Q: What does r2SCAN ΔSCF on r2SCAN+rVV10 geometries give for a surface Hf atom (bonded to 4 O and 2 H, and to Si of the adsorbate; 0.8 Å below the adsorbate-free surface's top heavy atom) beside intact adsorbed trisilylamine on clean m-HfO2(001) (coverage 0.95 per nm²) (remark: its lab check passed, but had no case like this; the surface is metastable, as it has a lower form; at best metastable, as a reacted form is lower; a bond of the surface opens; less sure for a transition metal in a compound)?
A: The Hf 4f7/2 binding energy shift relative to the substrate peak is -0.14 eV, the initial-state part of BE(Hf 4f7/2) − BE(substrate Hf 4f7/2) is -0.18 eV and the screening component of the substrate-referenced hafnium 4f7/2 binding-energy shift is 0.04 eV.